First-principles data

CoFe3Cr2(PO4)6 [R3] by HSE06 => calculated minimum vertical gap between the valence and conduction bands 3.00 eV
ordered Sr0.5Ca0.5TiGeO5 [P21] by HSE06 => calculated minimum vertical gap between the valence and conduction bands 4.65 eV, calculated E_gap with SO coupling 4.52 eV
NiAs2O6 [P-31m] by HSE06 => calculated minimum vertical gap between the valence and conduction bands 5.02 eV
Ba3Ge2B6O16 [P-1] by GW (G0W0 from r2SCAN) => calculated minimum vertical gap between the valence and conduction bands 7.73 eV, VBM quasiparticle weight Z 0.80, spectral weight of the quasiparticle peak at the CBM 0.85, calculated E_gap with SO coupling 7.63 eV, calculated lowest direct energy gap with spin–orbit effects 7.73 eV
K2TlI3 [Immm] by HSE06 => calculated minimum vertical gap between the valence and conduction bands 4.04 eV, calculated E_gap with SO coupling 3.50 eV, calculated lowest direct energy gap with spin–orbit effects 3.51 eV
K3SbBr6 [P21/c] by HSE06 => calculated minimum vertical gap between the valence and conduction bands 3.87 eV, calculated E_gap with SO coupling 3.57 eV, calculated lowest direct energy gap with spin–orbit effects 3.65 eV
Rb2PoBr6 [I4/m] by r2SCAN+rVV10 => calculated minimum vertical gap between the valence and conduction bands 3.11 eV, calculated E_gap with SO coupling 1.96 eV
MnFeTi(PO4)3 [R3c] by HSE06 => calculated minimum vertical gap between the valence and conduction bands 3.67 eV
ZnAl2I8 [C2/m] by r2SCAN+rVV10 => calculated minimum vertical gap between the valence and conduction bands 2.59 eV, calculated E_gap with SO coupling 2.32 eV
Tl3AcAs2O6 [P-3m1] by HSE06 => calculated minimum vertical gap between the valence and conduction bands 3.68 eV, calculated E_gap with SO coupling 3.36 eV, calculated lowest direct energy gap with spin–orbit effects 3.46 eV
C11H10N2O [Cc] by HSE06 => calculated minimum vertical gap between the valence and conduction bands 4.68 eV, calculated E_gap with SO coupling 4.58 eV
Ba4In2Te2Se5 [P4/mbm] by HSE06 => calculated minimum vertical gap between the valence and conduction bands 2.71 eV, calculated E_gap with SO coupling 2.49 eV, calculated lowest direct energy gap with spin–orbit effects 2.52 eV